## Cr(110) on PbF2(111) (fluorite structure)
r2SCAN+rVV10 results
film–substrate separation: 1.58 Å

## Sb-doped Al at 400 K
r2SCAN meta-GGA results
segregation free energy at grain boundaries (ΔF_seg): -0.717 eV
segregation energy at the most favourable site: -1.02 eV
change in crystal volume due to one solute atom: 12.3 Å³

## monoclinic NbAs2 (10-1) grown on monoclinic Ba3As14 (011), coincidence cell 2
r2SCAN+rVV10 results
remark: this method failed a lab check: work of separation
work of separation: 0.475 J m-2

## Pa-3 RuTe2(111) on R-3c Al2O3(0001)
r2SCAN+rVV10 with HSE06 band edges results
valence-band edge of the film above that of the substrate: 0.672 eV
conduction-band edge of the film above that of the substrate: -6.82 eV